Calculated properties

Crystal  Symmetry  System  Theory  Lattice thermal conductivity [W/m·K]  Isotopically pure lattice thermal conductivity [W/m·K]  κ_lat (grain size 100 nm) [W/m·K]  Thermal diffusivity due to phonons [mm²/s]  Constant-volume heat capacity [MJ/(m³ K)]  Heat-capacity-weighted mean anharmonic linewidth relative to frequency (%)
triclinic Cr3Sr2O8  P-1  at 600 K  r2SCAN+U  3.9  3.9  3.0  1.3  3.02  4.1